Calculated properties

According to r2SCAN+D4, Nb2S [Fmm2] has a shear elastic modulus of 99 GPa and an E-modulus of 252 GPa.

At the r2SCAN+rVV10 level, K1 Nb3 Pb3 Sn2 Ti6 [No. 12] shows a shear elastic modulus of 21 GPa and an E-modulus of 55 GPa.

At the DFT (r2SCAN) level, BaTh10MgP12 [P63/mmc] shows a shear elastic modulus of 48 GPa and an E-modulus of 125 GPa.

At the r2SCAN+U level, Al2 Li1 Mg2 O8 V1 [No. 44] shows a shear elastic modulus of 63 GPa and an E-modulus of 156 GPa.

According to DFT (r2SCAN), ordered BeGe0.5Si0.5N2 [No. 82] has a shear elastic modulus of 169 GPa and an E-modulus of 402 GPa.

According to r2SCAN+U, nickel selenite (NiSeO3) [No. 62] has a shear elastic modulus of 65 GPa and an E-modulus of 165 GPa.

According to DFT (r2SCAN), intermetallic HfNi4Cd [No. 216] has a shear elastic modulus of 84 GPa and an E-modulus of 219 GPa.

According to DFT (r2SCAN), the erbium scandium sulfide ErScS3 [No. 62] has a shear elastic modulus of 39 GPa and an E-modulus of 102 GPa.

According to DFT (r2SCAN), AgAlSnSe4 [I-4] has a shear elastic modulus of 16 GPa and an E-modulus of 40 GPa.

At the DFT (r2SCAN) level, K2 Mo1 O3 S1 [No. 12] shows a shear elastic modulus of 8 GPa and an E-modulus of 21 GPa.

According to r2SCAN+rVV10, C1 Cl2 Mo2 [No. 164] has a shear elastic modulus of 29 GPa and an E-modulus of 75 GPa.

At the DFT (r2SCAN) level, B2 Br1 Co4 La3 Si2 [No. 119] shows a shear elastic modulus of 41 GPa and an E-modulus of 106 GPa.

At the r2SCAN+rVV10 level, the cadmium beryllium telluride CdBeTe2 [No. 29] shows a shear elastic modulus of 24 GPa and an E-modulus of 62 GPa.

At the DFT (r2SCAN) level, intermetallic Ti5Re3OsPd [No. 6] shows a shear elastic modulus of 106 GPa and an E-modulus of 274 GPa.

According to r2SCAN+rVV10, Li5Ga2SbSe8 [P-42m] has a shear elastic modulus of 16 GPa and an E-modulus of 41 GPa.

According to r2SCAN+D4, Bi2SeS2 [P21/m] has a shear elastic modulus of 14 GPa and an E-modulus of 36 GPa.

At the DFT (r2SCAN) level, intermetallic Co3Ru [No. 187] shows a shear elastic modulus of 115 GPa and an E-modulus of 297 GPa.

At the DFT (r2SCAN) level, the hafnium tantalum nitride Hf9Ta7N24 [No. 2] shows a shear elastic modulus of 123 GPa and an E-modulus of 317 GPa.

At the DFT (r2SCAN) level, the nickel germanide Ni5Ge3 [No. 15] shows a shear elastic modulus of 65 GPa and an E-modulus of 173 GPa.

At the DFT (r2SCAN) level, B2 Cs1 O5 Tl1 Zn1 [No. 14] shows a shear elastic modulus of 8 GPa and an E-modulus of 22 GPa.

At the r2SCAN+U level, ilmenite-type CuVO3 [R-3] shows a shear elastic modulus of 37 GPa and an E-modulus of 104 GPa.

According to DFT (r2SCAN), the lanthanum nickel indium sulfide La3NiInS7 [No. 173] has a shear elastic modulus of 28 GPa and an E-modulus of 71 GPa.

According to DFT (r2SCAN), the copper gold oxide Cu2Au2O3 [No. 141] has a shear elastic modulus of 28 GPa and an E-modulus of 79 GPa.

At the DFT (r2SCAN) level, ordered Ba0.5Ca1.5La3Sc2Mg3Ge5H3 [No. 99] shows a shear elastic modulus of 43 GPa and an E-modulus of 103 GPa.

According to DFT (LDA), the cobalt rhodium germanide CoRhGe2 [No. 31] has a shear elastic modulus of 67 GPa and an E-modulus of 178 GPa.

At the DFT (r2SCAN) level, half-Heusler NbCoSb [No. 216] shows a shear elastic modulus of 59 GPa and an E-modulus of 157 GPa.

According to DFT (r2SCAN), intermetallic FeCo3 [No. 221] has a shear elastic modulus of 68 GPa and an E-modulus of 183 GPa.

At the DFT (r2SCAN) level, the rubidium potassium indium antimonide Rb2KInSb2 [No. 72] shows a shear elastic modulus of 7 GPa and an E-modulus of 19 GPa.

At the DFT (r2SCAN) level, orthorhombic dimanganese boride [No. 70] shows a shear elastic modulus of 181 GPa and an E-modulus of 427 GPa.

At the r2SCAN+U level, Ni2 O8 Si2 Ti1 [No. 14] shows a shear elastic modulus of 68 GPa and an E-modulus of 171 GPa.

According to r2SCAN+rVV10, hafnium tetrafluoride (HfF4) [No. 160] has a shear elastic modulus of 44 GPa and an E-modulus of 116 GPa.

At the r2SCAN+rVV10 level, AgScTe2 [P3m1] shows a shear elastic modulus of 14 GPa and an E-modulus of 38 GPa.